Crystal	Space group	System	Functional	Remark	Result
cubic AlSc	Pm3̄m, No. 221	unsupported 3.1-nm-thick nanosheet with (110) faces, made, number of atomic layers: 13, T: 300 K, transport axis: [001]	RPBE on rescaled r2SCAN geometries	not checked against measurements	ballistic conductance per width G/W at -0.2 eV relative to the Fermi level 15.6 G₀/nm; ballistic conductance per width G/W at -0.1 eV relative to the Fermi level 15.2 G₀/nm; ballistic conductance per width G/W at +0.1 eV relative to the Fermi level 15.7 G₀/nm; ballistic conductance per width G/W at +0.2 eV relative to the Fermi level 16.3 G₀/nm
orthorhombic titanium disilicide	Fddd, No. 70	unsupported 2.98-nm-thick nanosheet with (001) faces, made, a < b < c setting, 14 atomic layers thick, ordered H adlayer on the top surface at 5.1 atoms/nm², T = 300 K, transport along [100]	RPBE on rescaled r2SCAN geometries	not checked against measurements	ballistic conductance divided by width (G_b/W) 20.9 G₀/nm; G_ballistic/A 0.537 ×10¹⁵ S/m²; Sharvin conductance per unit area relative to the bulk value 0.812; (σ/τ)/(σ/τ)_bulk at equal constant τ 0.640; G_bal/G_bal,clean along the same crystal direction 0.984
tetragonal Al₃Ru₂	I4/mmm, No. 139	unsupported 0.71-nm-thick nanosheet with (001) faces, made, 5 atomic planes, Al termination top and bottom, bulk-truncated d_12(Al–Ru) = 1.26 Å, 300 K, I ∥ [010]	PBEsol on rescaled r2SCAN geometries	not checked against measurements	ballistic conductance divided by width (G_b/W) 4.55 G₀/nm; G_ballistic/A 0.494 ×10¹⁵ S/m²; Sharvin conductance per unit area relative to the bulk value 1.00; (σ/τ)/(σ/τ)_bulk at equal constant τ 1.18
cubic molybdenum	Im3̄m, No. 229	unsupported 1.18-nm-thick nanosheet with (111) faces, made, slab of 13 atomic layers, ordered H adlayer (5.8 atoms/nm²) on the top surface, 300 K, transport along [12̄1]	RPBE on rescaled r2SCAN geometries	not checked against measurements	ballistic conductance per width G/W at -0.2 eV relative to the Fermi level 6.93 G₀/nm; ballistic conductance per width G/W at -0.1 eV relative to the Fermi level 6.60 G₀/nm; ballistic conductance per width G/W at +0.1 eV relative to the Fermi level 7.23 G₀/nm; ballistic conductance per width G/W at +0.2 eV relative to the Fermi level 5.69 G₀/nm
Nb3Al	Pm-3n	free-standing 0.2 nm thick (100) film, 1 atomic layer, both faces Al/Nb-terminated, 300 K, current along the less conductive in-plane <100> axis	r2SCAN	not checked against measurements; magnetic here, unlike the bulk, perhaps spuriously; functionals differ widely on its moments; another spin state competes	ballistic conductance per width G/W at -0.2 eV relative to the Fermi level 0.830 G₀/nm; ballistic conductance per width G/W at -0.1 eV relative to the Fermi level 1.62 G₀/nm; ballistic conductance per width G/W at +0.1 eV relative to the Fermi level 2.88 G₀/nm; ballistic conductance per width G/W at +0.2 eV relative to the Fermi level 3.72 G₀/nm
cubic AlOs	Pm3̄m, No. 221	unsupported 0.42-nm-thick nanosheet with (110) faces, made, number of atomic layers: 2, T: 300 K, transport axis: [11̄0]	r2SCAN	not checked against measurements	ballistic conductance per width G/W at -0.2 eV relative to the Fermi level 6.99 G₀/nm; ballistic conductance per width G/W at -0.1 eV relative to the Fermi level 7.10 G₀/nm; ballistic conductance per width G/W at +0.1 eV relative to the Fermi level 7.34 G₀/nm; ballistic conductance per width G/W at +0.2 eV relative to the Fermi level 7.26 G₀/nm
tetragonal niobium phosphide	I4₁md, No. 109	unsupported 0.66-nm-thick nanosheet with (112) faces, made, 6-atomic-layer slab with inequivalent surfaces, ordered Cl overlayer adsorbed on the Nb-terminated top at a coverage of 3.4 atoms nm⁻², current in the [111̄] direction at 300 K	PBEsol + non-self-consistent spin-orbit coupling on rescaled r2SCAN geometries	not checked against measurements; functionals differ widely on its moments	ballistic conductance divided by width (G_b/W) 2.31 G₀/nm; G_ballistic/A 0.275 ×10¹⁵ S/m²; Sharvin conductance per unit area relative to the bulk value 7.81; (σ/τ)/(σ/τ)_bulk at equal constant τ 4.57; G_bal/G_bal,clean along the same crystal direction 0.740
cubic ruthenium monosilicide	Pm3̄m, No. 221	unsupported 2.27-nm-thick nanosheet with (110) faces, made, number of atomic layers: 11, T: 300 K, transport axis: [001]	PBEsol on rescaled r2SCAN geometries	not checked against measurements	ballistic conductance divided by width (G_b/W) 18.4 G₀/nm; G_ballistic/A 0.631 ×10¹⁵ S/m²; Sharvin conductance per unit area relative to the bulk value 1.39; (σ/τ)/(σ/τ)_bulk at equal constant τ 1.08
orthorhombic palladium monosilicide	Pnma, No. 62	unsupported 1.12-nm-thick nanosheet with (100) faces, made, 16 atomic planes, Si termination top and bottom, bulk-truncated d_12(Si–Pd) = 0.97 Å, 300 K, I ∥ [010]	PBEsol on rescaled r2SCAN geometries	not checked against measurements	ballistic conductance divided by width (G_b/W) 6.08 G₀/nm; G_ballistic/A 0.424 ×10¹⁵ S/m²; Sharvin conductance per unit area relative to the bulk value 0.850; (σ/τ)/(σ/τ)_bulk at equal constant τ 0.630
tetragonal HfAl₃	I4/mmm, No. 139	unsupported 0.94-nm-thick nanosheet with (112) faces, made, D0₂₂ structure, 4 atomic layers, 300 K, current along [111̄]	r2SCAN	not checked against measurements	ballistic conductance per width G/W at -0.2 eV relative to the Fermi level 4.75 G₀/nm; ballistic conductance per width G/W at -0.1 eV relative to the Fermi level 6.00 G₀/nm; ballistic conductance per width G/W at +0.1 eV relative to the Fermi level 4.41 G₀/nm; ballistic conductance per width G/W at +0.2 eV relative to the Fermi level 4.11 G₀/nm
hexagonal titanium	P6₃/mmc, No. 194	unsupported 0.23-nm-thick nanosheet with (0001) faces, made, 1 monolayer, 300 K, transport along [112̄0]	r2SCAN	not checked against measurements; magnetic here, unlike the bulk, perhaps spuriously	ballistic conductance divided by width (G_b/W) 5.04 G₀/nm; G_ballistic/A 1.68 ×10¹⁵ S/m²; Sharvin conductance per unit area relative to the bulk value 2.75; (σ/τ)/(σ/τ)_bulk at equal constant τ 4.05; majority-spin ballistic conductance fraction G_maj/(G_maj + G_min) 74 %
hexagonal tungsten carbide	P6̄m2, No. 187	unsupported 0.71-nm-thick nanosheet with (0001) faces, made, 5 atomic layers, W-terminated on both sides, ordered N adlayer of 6.8 atoms/nm² on the top surface, T = 300 K, transport along [112̄0]	RPBE on rescaled r2SCAN geometries	not checked against measurements	ballistic conductance per width G/W at -0.2 eV relative to the Fermi level 7.19 G₀/nm; ballistic conductance per width G/W at -0.1 eV relative to the Fermi level 6.98 G₀/nm; ballistic conductance per width G/W at +0.1 eV relative to the Fermi level 5.05 G₀/nm; ballistic conductance per width G/W at +0.2 eV relative to the Fermi level 4.07 G₀/nm
Os	P63/mmc	free-standing 0.65 nm thick (0001) film, 3 atomic layers, with 7.7 O atoms/nm² adsorbed in an ordered layer on the top face, 300 K, current along [11-20]	r2SCAN	not checked against measurements	ballistic conductance divided by width (G_b/W) 7.53 G₀/nm; G_ballistic/A 0.901 ×10¹⁵ S/m²; Sharvin conductance per unit area relative to the bulk value 0.767; (σ/τ)/(σ/τ)_bulk at equal constant τ 0.446; G_bal/G_bal,clean along the same crystal direction 0.609
tetragonal Al₃Os₂	I4/mmm, No. 139	unsupported 1.76-nm-thick nanosheet with (110) faces, made, number of atomic layers: 8, T: 300 K, transport axis: [11̄1̄]	r2SCAN	not checked against measurements	ballistic conductance divided by width (G_b/W) 7.88 G₀/nm; G_ballistic/A 0.347 ×10¹⁵ S/m²; Sharvin conductance per unit area relative to the bulk value 1.16; (σ/τ)/(σ/τ)_bulk at equal constant τ 0.784
cubic cobalt	Fm3̄m, No. 225	unsupported 2.94-nm-thick nanosheet with (100) faces, made, number of atomic layers: 17, T: 300 K, transport axis: [001]	PBEsol	not checked against measurements; a lower magnetic state may have been missed	ballistic conductance divided by width (G_b/W) 57.3 G₀/nm; G_ballistic/A 1.51 ×10¹⁵ S/m²; Sharvin conductance per unit area relative to the bulk value 0.866; (σ/τ)/(σ/τ)_bulk at equal constant τ 0.837; majority-spin ballistic conductance fraction G_maj/(G_maj + G_min) 32 %
cubic hafnium nitride	Fm3̄m, No. 225	unsupported 1.69-nm-thick nanosheet with (111) faces, made, thickness 13 atomic layers, two Hf-terminated surfaces, T = 300 K, I ∥ [101̄]	RPBE on rescaled r2SCAN geometries	not checked against measurements; functionals differ widely on its moments; another spin state competes	ballistic conductance per width G/W at -0.2 eV relative to the Fermi level 15.3 G₀/nm; ballistic conductance per width G/W at -0.1 eV relative to the Fermi level 14.6 G₀/nm; ballistic conductance per width G/W at +0.1 eV relative to the Fermi level 14.8 G₀/nm; ballistic conductance per width G/W at +0.2 eV relative to the Fermi level 15.0 G₀/nm
cubic AlPt	P2₁3, No. 198	unsupported 3.9-nm-thick nanosheet with (100) faces, made, 32 atomic layers, both surfaces Al/Pt-terminated and cut 0.92 Å above the next Al/Pt plane, T = 300 K, transport along the lower-conductivity in-plane <100> direction	PBEsol + non-self-consistent spin-orbit coupling on rescaled r2SCAN geometries	not checked against measurements	ballistic conductance divided by width (G_b/W) 7.67 G₀/nm; G_ballistic/A 0.153 ×10¹⁵ S/m²; Sharvin conductance per unit area relative to the bulk value 0.772; (σ/τ)/(σ/τ)_bulk at equal constant τ 0.755
tetragonal zirconium trialuminide	I4/mmm, No. 139	unsupported 0.71-nm-thick nanosheet with (110) faces, made, D0₂₃ structure, 5 atomic layers, Al-terminated on both faces, 300 K, current along [11̄0]	RPBE on rescaled r2SCAN geometries	not checked against measurements	ballistic conductance divided by width (G_b/W) 3.87 G₀/nm; G_ballistic/A 0.419 ×10¹⁵ S/m²; Sharvin conductance per unit area relative to the bulk value 0.992; (σ/τ)/(σ/τ)_bulk at equal constant τ 0.533
trigonal Al₃Ni₂	P3̄m1, No. 164	unsupported 2.84-nm-thick nanosheet with (101̄0) faces, made, thickness 25 atomic layers, two Al-terminated surfaces, T = 300 K, I ∥ [0001]	RPBE on rescaled r2SCAN geometries	not checked against measurements	ballistic conductance per width G/W at -0.2 eV relative to the Fermi level 14.8 G₀/nm; ballistic conductance per width G/W at -0.1 eV relative to the Fermi level 13.4 G₀/nm; ballistic conductance per width G/W at +0.1 eV relative to the Fermi level 13.3 G₀/nm; ballistic conductance per width G/W at +0.2 eV relative to the Fermi level 14.4 G₀/nm
hexagonal tantalum disilicide	P6₂22, No. 180	unsupported 1.09-nm-thick nanosheet with (0001) faces, made, number of atomic layers: 5, T: 300 K, transport axis: [101̄0]	r2SCAN	not checked against measurements	ballistic conductance divided by width (G_b/W) 8.17 G₀/nm; G_ballistic/A 0.579 ×10¹⁵ S/m²; Sharvin conductance per unit area relative to the bulk value 1.63; (σ/τ)/(σ/τ)_bulk at equal constant τ 1.21
trigonal ditantalum nitride	P3̄m1, No. 164	unsupported 2.45-nm-thick nanosheet with (0001) faces, made, 15 atomic planes, Ta termination top and bottom, bulk-truncated d_12(Ta–N) = 1.26 Å, 300 K, I ∥ [112̄0]	r2SCAN	not checked against measurements	ballistic conductance per width G/W at -0.2 eV relative to the Fermi level 16.6 G₀/nm; ballistic conductance per width G/W at -0.1 eV relative to the Fermi level 16.9 G₀/nm; ballistic conductance per width G/W at +0.1 eV relative to the Fermi level 16.4 G₀/nm; ballistic conductance per width G/W at +0.2 eV relative to the Fermi level 16.6 G₀/nm
cubic trimolybdenum silicide	Pm3̄n, No. 223	unsupported 1.12-nm-thick nanosheet with (110) faces, made, thickness 13 atomic layers, two Si-terminated surfaces, T = 300 K, I ∥ [001]	RPBE on rescaled r2SCAN geometries	not checked against measurements	ballistic conductance per width G/W at -0.2 eV relative to the Fermi level 7.15 G₀/nm; ballistic conductance per width G/W at -0.1 eV relative to the Fermi level 6.72 G₀/nm; ballistic conductance per width G/W at +0.1 eV relative to the Fermi level 9.29 G₀/nm; ballistic conductance per width G/W at +0.2 eV relative to the Fermi level 9.72 G₀/nm
cubic tantalum nitride	Fm3̄m, No. 225	unsupported 2.92-nm-thick nanosheet with (111) faces, made, thickness 23 atomic layers, two Ta-terminated surfaces, T = 300 K, I ∥ [101̄]	PBEsol + non-self-consistent spin-orbit coupling on rescaled r2SCAN geometries	not checked against measurements	ballistic conductance per width G/W at -0.2 eV relative to the Fermi level 32.7 G₀/nm; ballistic conductance per width G/W at -0.1 eV relative to the Fermi level 32.7 G₀/nm; ballistic conductance per width G/W at +0.1 eV relative to the Fermi level 33.4 G₀/nm; ballistic conductance per width G/W at +0.2 eV relative to the Fermi level 35.5 G₀/nm
CoSi	P213	free-standing 0.76 nm thick (111) film, 12 atomic layers, unlike faces with the top one Co-terminated and cut 0.71 Å above the next Si layer, with 3 F atoms/nm² adsorbed in an ordered layer on the top face, 300 K, current along [10-1]	PBEsol on rescaled r2SCAN geometries	not checked against measurements; functionals differ widely on its moments	ballistic conductance divided by width (G_b/W) 2.99 G₀/nm; G_ballistic/A 0.305 ×10¹⁵ S/m²; Sharvin conductance per unit area relative to the bulk value 4.01; (σ/τ)/(σ/τ)_bulk at equal constant τ 3.01; majority-spin ballistic conductance fraction G_maj/(G_maj + G_min) 45 %; G_bal/G_bal,clean along the same crystal direction 1.09
trigonal Al₃Cu₂	P3̄m1, No. 164	unsupported 0.43-nm-thick nanosheet with (101̄0) faces, made, thickness 4 atomic layers, two Al-terminated surfaces, T = 300 K, I ∥ [12̄10]	RPBE on rescaled r2SCAN geometries	not checked against measurements	ballistic conductance divided by width (G_b/W) 6.66 G₀/nm; G_ballistic/A 1.19 ×10¹⁵ S/m²; Sharvin conductance per unit area relative to the bulk value 1.96; (σ/τ)/(σ/τ)_bulk at equal constant τ 2.16
HfSi2	Cmcm	free-standing 0.47 nm thick (110) film, 8 atomic layers, both faces Si-terminated and cut 0.38 Å above the next Si layer, 300 K, current along [1-10]	RPBE on rescaled r2SCAN geometries	not checked against measurements	ballistic conductance divided by width (G_b/W) 1.76 G₀/nm; G_ballistic/A 0.285 ×10¹⁵ S/m²; Sharvin conductance per unit area relative to the bulk value 1.14; (σ/τ)/(σ/τ)_bulk at equal constant τ 0.909
OsSi	Pm-3m	free-standing 0.76 nm thick (111) film, 9 atomic layers, both faces Si-terminated, 300 K, current along [1-21]	r2SCAN	not checked against measurements	ballistic conductance per width G/W at -0.2 eV relative to the Fermi level 7.32 G₀/nm; ballistic conductance per width G/W at -0.1 eV relative to the Fermi level 6.29 G₀/nm; ballistic conductance per width G/W at +0.1 eV relative to the Fermi level 6.12 G₀/nm; ballistic conductance per width G/W at +0.2 eV relative to the Fermi level 4.50 G₀/nm
cubic gold	Fm3̄m, No. 225	unsupported 0.71-nm-thick nanosheet with (111) faces, made, slab of 3 atomic layers, ordered O adlayer (6.8 atoms/nm²) on the top surface, 300 K, transport along [101̄]	RPBE on rescaled r2SCAN geometries	not checked against measurements; partly reconstructed from the ideal cut	ballistic conductance per width G/W at -0.2 eV relative to the Fermi level 4.37 G₀/nm; ballistic conductance per width G/W at -0.1 eV relative to the Fermi level 4.62 G₀/nm; ballistic conductance per width G/W at +0.1 eV relative to the Fermi level 4.38 G₀/nm; ballistic conductance per width G/W at +0.2 eV relative to the Fermi level 4.35 G₀/nm
cubic AlMo₃	Pm3̄n, No. 223	unsupported 0.61-nm-thick nanosheet with (110) faces, made, 7 atomic planes, Mo termination top and bottom, bulk-truncated d_12(Mo–Al) = 0.87 Å, 300 K, I ∥ [11̄0]	PBEsol + non-self-consistent spin-orbit coupling on rescaled r2SCAN geometries	not checked against measurements; functionals differ widely on its moments	ballistic conductance divided by width (G_b/W) 4.16 G₀/nm; G_ballistic/A 0.529 ×10¹⁵ S/m²; Sharvin conductance per unit area relative to the bulk value 1.10; (σ/τ)/(σ/τ)_bulk at equal constant τ 0.370
cubic purple plague	Fm3̄m, No. 225	unsupported 0.85-nm-thick nanosheet with (110) faces, made, number of atomic layers: 4, T: 300 K, transport axis: [001]	r2SCAN	not checked against measurements	ballistic conductance divided by width (G_b/W) 7.55 G₀/nm; G_ballistic/A 0.689 ×10¹⁵ S/m²; Sharvin conductance per unit area relative to the bulk value 0.939; (σ/τ)/(σ/τ)_bulk at equal constant τ 0.668
cubic iridium	Fm3̄m, No. 225	unsupported 3.11-nm-thick nanosheet with (111) faces, made, slab of 14 atomic layers, ordered F adlayer (7.8 atoms/nm²) on the top surface, 300 K, transport along [12̄1]	RPBE on rescaled r2SCAN geometries	not checked against measurements	ballistic conductance divided by width (G_b/W) 60.6 G₀/nm; G_ballistic/A 1.49 ×10¹⁵ S/m²; Sharvin conductance per unit area relative to the bulk value 0.756; (σ/τ)/(σ/τ)_bulk at equal constant τ 0.592; G_bal/G_bal,clean along the same crystal direction 0.900
NiSi2	Fm-3m	free-standing 1.24 nm thick (111) film, 12 atomic layers, both faces Si-terminated and cut 0.78 Å above the next Ni layer, with 8 N atoms/nm² adsorbed in an ordered layer on the top face, 300 K, current along [1-21]	PBEsol on rescaled r2SCAN geometries	not checked against measurements	ballistic conductance per width G/W at -0.2 eV relative to the Fermi level 7.31 G₀/nm; ballistic conductance per width G/W at -0.1 eV relative to the Fermi level 7.11 G₀/nm; ballistic conductance per width G/W at +0.1 eV relative to the Fermi level 7.35 G₀/nm; ballistic conductance per width G/W at +0.2 eV relative to the Fermi level 8.22 G₀/nm